DFT results

According to PBEsol, rhombohedral PbCdTe2 (R-3m) has a unit-cell parameter a of 4.393 Å, a lattice constant c of 21.43 Å, a crystal density of 7.995 g/cm^3, an average nearest-neighbor distance ⟨d_NN⟩ of 3.058 Å, a shortest Te nearest-neighbour distance of 3.011 Å and a first-shell Te bond distance (max.) of 3.199 Å. According to PBEsol, tetragonal AlGe2TaO6 (P4/mmm) (at a pressure of 5 GPa) has a unit-cell parameter a of 3.833 Å, a lattice constant c of 7.591 Å, a crystal density of 6.688 g/cm^3, an average nearest-neighbor distance ⟨d_NN⟩ of 1.995 Å, a shortest O nearest-neighbour distance of 1.825 Å and a first-shell O bond distance (max.) of 1.971 Å. According to PBEsol, orthorhombic NbW2Mo (Cmm2) (-1% biaxial strain parallel to (010)) has a unit-cell parameter a of 3.139 Å, a b-axis lattice constant of 4.535 Å, a lattice constant c of 8.889 Å, a crystal density of 14.61 g/cm^3, an average nearest-neighbor distance ⟨d_NN⟩ of 2.698 Å and a shortest W nearest-neighbour distance of 2.677 Å. At the PBE level, monoclinic ordered Ta1.5Nb0.5O5 (Pm) shows a unit-cell parameter a of 3.868 Å, a b-axis lattice constant of 3.886 Å, a lattice constant c of 13.15 Å, a crystal density of 6.683 g/cm^3, an average nearest-neighbor distance ⟨d_NN⟩ of 1.942 Å and a cell angle beta (conventional cell) of 90.31 degrees. According to PBEsol, CuPt-ordered GaAlAs2 (R3m) (-1.5% uniaxial strain along [0001]) has a unit-cell parameter a of 4.035 Å, a lattice constant c of 19.40 Å, a crystal density of 4.489 g/cm^3, an average nearest-neighbor distance ⟨d_NN⟩ of 2.446 Å, a shortest Al nearest-neighbour distance of 2.442 Å and a first-shell Al bond distance (max.) of 2.455 Å. According to PBE+D3(BJ), monoclinic ordered BiSbSe1.5Te1.5 (Cm) (at a pressure of 4.5 GPa) has a unit-cell parameter a of 18.95 Å, a b-axis lattice constant of 4.103 Å, a lattice constant c of 7.104 Å, a crystal density of 7.763 g/cm^3 and an average nearest-neighbor distance ⟨d_NN⟩ of 2.876 Å. According to PBEsol, tetragonal PtNi2Si6 (I4/mmm) (at a pressure of 4.5 GPa) has a unit-cell parameter a of 3.841 Å, a lattice constant c of 16.66 Å, a crystal density of 6.498 g/cm^3, an average nearest-neighbor distance ⟨d_NN⟩ of 2.342 Å and a Pt-site bond length averaged over the 8 nearest neighbours of 2.461 Å. According to r2SCAN, Ga2Al2N2AsP (P2) (+1% biaxial strain in the (001) plane) has a unit-cell parameter a of 5.033 Å, a b-axis lattice constant of 5.036 Å, a lattice constant c of 4.973 Å, a crystal density of 4.313 g/cm^3, an average nearest-neighbor distance ⟨d_NN⟩ of 2.090 Å and a shortest P nearest-neighbour distance of 2.305 Å. At the PBEsol level, orthorhombic InGaAl4P6 (C222) (+1.5% uniaxial deformation along [010]) shows a unit-cell parameter a of 5.510 Å, a b-axis lattice constant of 16.79 Å, a lattice constant c of 5.511 Å, a crystal density of 3.116 g/cm^3, an average nearest-neighbor distance ⟨d_NN⟩ of 2.383 Å and a shortest In nearest-neighbour distance of 2.517 Å. At the r2SCAN level, rhombohedral Hf3Nb2N5 (R-3m) shows a unit-cell parameter a of 3.157 Å, a lattice constant c of 38.86 Å, a crystal density of 11.75 g/cm^3 and an average nearest-neighbor distance ⟨d_NN⟩ of 2.229 Å. According to PBE, nickel has a unit-cell parameter a of 3.518 Å, a crystal density of 8.950 g/cm^3, an average nearest-neighbor distance ⟨d_NN⟩ of 2.488 Å, a shortest Ni nearest-neighbour distance of 2.488 Å and a first-shell Ni bond distance (max.) of 2.488 Å. Measurements on it find a = 3.52 Å (fcc, 298 K) and a density of 8.9 g/cm³ (fibre). According to PBE, orthorhombic ordered TaW1.5Mo0.5N3 (Amm2) (+1.5% uniaxial deformation along [010]) has a unit-cell parameter a of 5.756 Å, a b-axis lattice constant of 2.944 Å, a lattice constant c of 15.04 Å, a crystal density of 14.24 g/cm^3, an average nearest-neighbor distance ⟨d_NN⟩ of 2.200 Å and a shortest N nearest-neighbour distance of 2.178 Å.